Task: estimate the r2SCAN molecular dynamics result for a recoiling Ge atom in SiGe (F-43m) (bonded to 4 Si, 144-atom cell at 0 K, kicked along [-0.2 -1 -0.57], 29° from pointing at a bonded neighbour, on a line that passes 1.2 Å from the Si atom 2.1 Å ahead, one trajectory after a recoil of 22.6 eV).
Answer: displacement of the primary knock-on atom from its lattice site at 5.69 fs 0.44 Å, displacement of the primary knock-on atom from its lattice site at 8.73 fs 0.66 Å, displacement of the primary knock-on atom from its lattice site at 11.95 fs 0.88 Å, displacement of the primary knock-on atom from its lattice site at 17.38 fs 1.21 Å, displacement of the primary knock-on atom from its lattice site at 26.29 fs 1.66 Å and displacement of the primary knock-on atom from its lattice site at 40.17 fs 2.29 Å

Q: What does HSE06 hybrid DFT give for a Pb substitutional on Si (Pb_Si) in β-Si₃N₄ (net magnetization 0 μB (q = 0), 1 μB (q = -1)) (remark: one charge is never the lowest (negative U); such values missed their lab check)?
A: The FWHM at 0 K of the luminescence from electron capture by a centre of charge 0 is 0.57 eV and the PL FWHM (0 K, hole capture, initial charge -1) is 0.59 eV.

Task: estimate the r2SCAN meta-GGA result for an O atom (bonded to 2 In and 1 Ga; 3.15 Å from the defect) at an O vacancy (charge 0; the missing O was bonded to 1 In and 2 Ga; nearest metals In at 1.4 Å, Ga at 2.0 Å, Ga at 2.5 Å, Zn at 3.5 Å and Ga at 3.5 Å) in amorphous InGaZnO_x (In/Ga/Zn molar ratio 2/3/1) (remark: such values missed their lab check; a learned potential made the glass).
Answer: ¹⁷O quadrupolar coupling constant C_Q 5.46 MHz and asymmetry η_Q of the quadrupole coupling tensor 0.26

Q: What does r2SCAN+rVV10 give for Si on the Hf sublattice at the 180° domain boundary on (010) in polar orthorhombic HfO₂ (Pca2_1, No. 29) (tetragonal order parameter of opposite sign on the two sides, polar layers in registry, local Pbca stacking, charge q = 0, defect at (0, 0, 0) referred to the nonpolar parent cell, 106 Å² of wall per defect) (remark: not checked against measurements)?
A: The domain-wall binding energy of the defect (positive = bound) is 0.007 eV and the abs(ΔE) between the two domains is 0.000 eV.

Task: estimate the scalar-relativistic LDA result for a free pair of neutral beryllium and tellurium atoms (lowest-lying state found, measured from the free-atom dissociation limit) (remark: not checked against measurements).
Answer: interaction energy at a separation of 0.125 Å 9492.9 eV, interaction energy at a separation of 0.15 Å 6929.6 eV, interaction energy at a separation of 0.2 Å 4092.3 eV, interaction energy at a separation of 0.25 Å 2583.7 eV, interaction energy at a separation of 0.3 Å 1704.9 eV and interaction energy at a separation of 0.35 Å 1176.2 eV

Task: estimate the r2SCAN on r2SCAN+rVV10 geometries result for a surface O atom (bonded to Si, and to Hf of the adsorbate; 0.3 Å below the adsorbate-free surface's top heavy atom) beside the adsorbed product of the step O-Hf(NEtMe)3* + H2Se → O-Hf(NEtMe)2(SeH)* + HNEtMe (earlier: Hf(NEtMe)4 binds at O-H and loses NEtMe as HNEtMe) on α-cristobalite SiO₂ (101) with silanol number α_OH = 4.9 nm⁻² (single silanols) (0.61 nm⁻² coverage) (remark: the product may have lower forms).
Answer: Bader effective charge of oxygen in the ground state -1.48 e and Bader atomic charge q(O) in the core-hole final state, hole charge counted -0.84 e

Task: estimate the RPBE//r2SCAN+rVV10 result for the reaction HfCl* + 3 F* → Hf vacancy + HfF3Cl(g) at a top Hf atom (originally bonded to 6 F) on HfF₄ (100) surface (cell area 1.52 nm²) (remark: not checked against measurements).
Answer: ΔE_des of the etch product 0.66 eV

Task: estimate the LAK on r2SCAN geometries result for the 36 Zn atoms in amorphous InGaZnO_x (In/Ga/Zn molar ratio 1/1/2) (undefected host, quenched structure no. 1) (remark: such values missed their lab check; a learned potential made the glass).
Answer: site-averaged absolute value of C_Q for ⁶⁷Zn (all Zn sites) 23.3 MHz, magnitude of the ⁶⁷Zn quadrupole coupling constant C_Q averaged over the 30 atoms with 4 O nearest neighbors 21.9 MHz and magnitude of the ⁶⁷Zn quadrupole coupling constant C_Q averaged over the 4 atoms with 5 O nearest neighbors 20.2 MHz

Task: estimate the r2SCAN+rVV10 on rev-vdW-DF2 geometries result for single Sn atom on freestanding pristine monolayer 1H-NbS₂ (remark: this method missed its lab check; noisy, as this method makes the sheet falsely magnetic).
Answer: binding strength at the deepest site, measured from the isolated atom (positive if bound) 3.84 eV and E_TS − E_free atom for penetration through the sheet 1.87 eV

Q: What does CCSD(T)//ωB97X-D3(BJ) give for the gas-phase EI fragmentation pathway BH₃(NH₃) + e⁻ → BH₂(NH₃) + H⁺ + 2e⁻ (remark: not checked against measurements)?
A: The thermochemical threshold E_th(0 K) is 17.93 eV.

Task: estimate the PBE0-D3(BJ) result for the gas-phase reaction AlH2(iPr-amd) → AlH2 + iPr-amd (iPr-amd: N,N'-diisopropylacetamidinate) (remark: not checked against measurements).
Answer: enthalpy change for the reaction at 298 K 492.5 kJ/mol and Δ_rS(298 K, 1 bar) 181 J/(mol K)

Q: What does HSE06 on r2SCAN+rVV10 geometries give for m-ZrO₂ (P21/c) (ε_xx = ε_yy = +3% referred to the polar phase's (011) plane, this phase's own lowest-energy orientation) (remark: not checked against measurements)?
A: The computed bandgap energy is 5.4 eV.

Q: What does HSE06 + Boltzmann transport with a constant mean free path give for Pt₂CuIn (No. 123) (r²SCAN geometry) (remark: the same calculation in r2SCAN missed its lab check)?
A: The ordinary low-field Hall coefficient R_H for B ∥ a at 295 K (negative for electrons) is 1.08 ×10⁻¹⁰ m³/C, the normal Hall coefficient at 295 K in a weak magnetic field parallel to c (negative for n-type conduction) is 7.11 ×10⁻¹⁰ m³/C and the low-field ordinary Hall constant at 295 K, averaged over field directions (positive if hole-like) is 3.09 ×10⁻¹⁰ m³/C.

Q: What does ωB97X-D3(BJ) give for gaseous Ni(acac)2⁻ (doublet, anion of: bis(acetylacetonato)nickel)?
A: The energy of zero-point vibrations is 6.104 eV.

Q: What does r2SCAN-D4//PBE0-D3(BJ) give for the gas-phase reaction IrCp(chd) → IrCp + chd (chd: 1,3-cyclohexadiene) (remark: not checked against measurements)?
A: The bond dissociation enthalpy at 298 K is 455.0 kJ/mol.

Task: estimate the HSE06 hybrid DFT result for N on O's site in amorphous InGaZnO4 of low density (4.75 g/cm³) (at an O site originally bonded to Ga at 1.82 Å, In at 2.07 Å, In at 2.17 Å) (remark: a learned potential made the glass; not checked against measurements, and a related check on crystals missed; a single hole may be bound too weakly; one site in one model).
Answer: E_CBM - E(+/0) 1.66 eV, E_CBM - E(0/-) 0.42 eV, E(+/0) - E_VBM 1.06 eV and E(0/-) - E_VBM 2.29 eV

Q: What does LAK on r2SCAN geometries give for an O atom (bonded to 2 In, 1 Ga and 1 Zn; 3.87 Å from the defect) at interstitial H (charge -1; as a hydroxyl; nearest metals Zn at 2.3 Å, Zn at 2.4 Å, Ga at 2.5 Å, Ga at 2.6 Å and In at 2.6 Å) in amorphous InGaZnO_x (In/Ga/Zn molar ratio 3/1/1) (remark: such values missed their lab check; a learned potential made the glass; it may ionize in a larger cell; metals trap two of the electrons, and in HSE06 such forms are almost never as stable as charge +1)?
A: The ¹⁷O quadrupolar coupling constant C_Q is 1.72 MHz.

Q: What does rev-vdW-DF2 give for an ordered monolayer of the carboxylic acid C13H23F3O2 (R-COOH → RCOO* + ½ H2, R = 12,12,12-trifluorododecyl) on bare Mo(110) (4.09 molecules per nm², 2 per cell) (remark: this kind of calculation missed its lab check; such changes were mostly too negative; a carboxylate has bent over, and binds through its carbon too)?
A: The work function change upon coating is 0.38 eV.

Q: What does r2SCAN meta-GGA give for interstitial O in amorphous In-Zn oxide (In:Zn = 1:1) (at a site where it rests at charge 0 as a peroxide ion, with O bonded to Zn at 2.16 Å, In at 2.18 Å, In at 2.30 Å, and O bonded to Zn at 2.16 Å, In at 2.16 Å, In at 2.39 Å, Fermi level at the conduction band minimum, against ½O2) (remark: a learned potential made the glass; not checked against measurements, and a related check on crystals missed; a single hole may be bound too weakly; one site in one model; a lower form of another sort isn't counted)?
A: The formation energy of the defect in the -1 charge state is 0.57 eV.

Q: What does r2SCAN+rVV10 give for a wurtzite-phase Zn₀.₆₇Mg₀.₃₃O (0001) layer between two grounded Nb-terminated NbN (111) contacts (8 cation planes thick, ordered alloy with zigzag chains of the rarer cation, rock-salt NbN strained to fit the film, single domain, planes counted from the interface that the polarization points away from) (remark: not checked against measurements; an interface reacted)?
A: The DOS(E_F) of cation plane 7 is 0.014 per eV per cation and the DOS(E_F) of cation plane 8 is 0.030 per eV per cation.

Task: estimate the HSE06 hybrid DFT result for a Be substitutional on B (Be_B) in Al₇BN₈ (No. 8) (chemically ordered alloy) (remark: not checked against measurements).
Answer: no-phonon line energy for electron trapping by the defect in charge state 0 4.29 eV, reorganization energy for electron capture by the q = 0 defect 1.14 eV, average phonon energy ⟨ħω⟩ for electron trapping at a defect of charge 0 70 meV, lower bound to the Huang-Rhys S factor for electron capture at a centre in charge state 0 16.2, classical ΔE_b for nonradiative electron capture at charge 0 2.19 eV and luminescence band maximum for radiative capture of an electron by the defect with charge 0 3.15 eV

Task: estimate the HSE06 ΔSCF on r2SCAN+rVV10 geometries result for an O atom (bonded to C and Ti; one of 4 alike) of gaseous tetramethoxotitanium (Ti(OMe)4) (isolated molecule).
Answer: O 1s ionization potential (IP, relative to vacuum, aligned to one experimental line) 536.91 eV and O 1s CLS relative to O coordinated to 2 H in an isolated H₂O molecule -2.99 eV

Task: estimate the HSE06 on r2SCAN geometries result for a Zn atom (bonded to 4 O; 2.76 Å from the defect) at interstitial H (charge +1; as a hydroxyl; nearest metals In at 2.6 Å, In at 2.7 Å, Zn at 2.7 Å, Zn at 2.8 Å and Zn at 3.0 Å) in amorphous InGaZnO_x (In/Ga/Zn molar ratio 2/1/2) (remark: such values missed their lab check; a learned potential made the glass).
Answer: ⁶⁷Zn quadrupolar coupling constant C_Q -24.5 MHz

Task: estimate the a collision-limit estimate on PBE0-D3(BJ) with Lindemann falloff result for the gas-phase reaction Si3H8 → SiH3SiH + SiH4 (remark: not checked against measurements).
Answer: log10 of the upper limit to the rate constant in s⁻¹ at 300 °C in 100 Pa of N₂ -4.9

Task: estimate the a collision-limit estimate on CCSD(T)//PBE0-D3(BJ) result for the gas-phase reaction ScCl2(SMe) → ScCl2 + SMe (remark: not checked against measurements).
Answer: common logarithm of an upper bound on the high-pressure-limit rate constant in s⁻¹ at 200 °C -21.6, common logarithm of an upper bound on the high-pressure-limit rate constant in s⁻¹ at 300 °C -14.7 and common logarithm of an upper bound on the high-pressure-limit rate constant in s⁻¹ at 400 °C -9.8

Q: What does r2SCAN on HSE06 geometries give for C on N's site next to a vacancy of Al in wurtzite AlN (P63mc) (charge -1, spin 1/2, about Cs symmetry, nucleus: Al with 4 N at 1.86 to 1.89 Å, 1.89 Å from the atom with the most spin) (remark: this charge is never the stable one; the isotropic part lacks core polarization)?
A: The ²⁷Al Fermi contact coupling A_iso is -24.1 MHz and the ²⁷Al anisotropic hyperfine constant b (A∥ = a + 2b) is 0.99 MHz.

Q: What does HSE06 hybrid DFT give for O vacancy with added N near the amorphous Al₂O₃/amorphous InGaZnO₄ interface (in the amorphous Al₂O₃, 0.6 Å away from interface 1) (remark: one site in one model)?
A: The spin-only total magnetic moment of the supercell, charge state +3 is 0.00 Bohr magnetons, the shortest bond length of the N atom, to O, charge state +3 is 1.207 Å and the IAO atomic charge of N for the defect in charge state +3 is -0.05 e.

Q: What does a collision-limit estimate on r2SCAN-D4//PBE0-D3(BJ) give for the gas-phase reaction SnMe3(nPr) → SnMe3 + nPr (remark: not checked against measurements)?
A: The common logarithm of an upper bound on the high-pressure-limit rate constant in s⁻¹ at 200 °C is -7.7, the common logarithm of an upper bound on the high-pressure-limit rate constant in s⁻¹ at 300 °C is -2.9 and the common logarithm of an upper bound on the high-pressure-limit rate constant in s⁻¹ at 400 °C is 0.5.

Task: estimate the scalar-relativistic LDA result for a free pair of neutral calcium and lanthanum atoms (lowest-energy spin-unrestricted solution found) (remark: unlike r2SCAN's).
Answer: N_α − N_β at R = 0.4 Å 3, N_α − N_β at R = 0.45 Å 3, N_α − N_β at R = 2 Å 1 and N_α − N_β at R = 2.2 Å 1

Task: estimate the a collision-limit estimate on ωB97M-V//PBE0-D3(BJ) result for the gas-phase reaction Sn(dmp)2 → Sn(dmp) + dmp (dmp: 3-dimethylaminopropyl) (remark: not checked against measurements).
Answer: common logarithm of an upper bound on the high-pressure-limit rate constant in s⁻¹ at 200 °C -8.0, common logarithm of an upper bound on the high-pressure-limit rate constant in s⁻¹ at 300 °C -2.8 and common logarithm of an upper bound on the high-pressure-limit rate constant in s⁻¹ at 400 °C 0.8

Task: estimate the LAK ΔSCF on r2SCAN geometries result for an O atom (bonded to 1 Hf at 1.94 Å, 1 Ti at 2.00 Å and 1 Y at 2.10 Å; bonded to the added Y; 1.9 Å into the monoclinic HfO2(010) from the electrode's outer plane) at Y on Hf's site (2.8 Å into the monoclinic HfO2(010) from the electrode's outer plane) in a stack of metal-insulator-metal stack of monoclinic (010) HfO₂ with (001) TiN electrodes (remark: atoms' shifts narrowly missed their lab check; one small model of the interface; the stack has a lower, rebuilt form; the shift's zero is unsure by a few tenths of an eV).
Answer: O 1s core-level binding-energy shift ΔE_B from the mean peak position 3 to 5.5 Å from the metal in monoclinic HfO₂(010) with the defect absent -0.90 eV

Q: What does GGA-PBEsol give for rutile TiO2 with 2 Zn for Ti and 2 O vacancies in 8 formula units (lowest arrangement found, stress-free, space group P1, the ideal rutile cell's axes a ≤ b, single domain at 0 K and fixed strain) (remark: the same calculation in r2SCAN+rVV10 missed its lab check; the rutile cell is probably only metastable; the cell is polar, so this may be a frozen ferroelectric's response; undoped rutile TiO2 comes out much too soft)?
A: The dielectric constant along a between fields of ±1 MV/cm is 36.8, the dielectric polarisation induced along a by a 1 MV cm⁻¹ field in the lower-permittivity sense is 3.15 μC/cm2, the energy-storage density W at E = 1 MV/cm (E ∥ a, stiffer sense) is 1.56 J/cm³, the ΔP_a at E = 1 MV/cm (softer polarity) is 3.20 μC/cm2 and the energy storage density at 1 MV/cm along the a axis, in the softer sense is 1.59 J/cm³.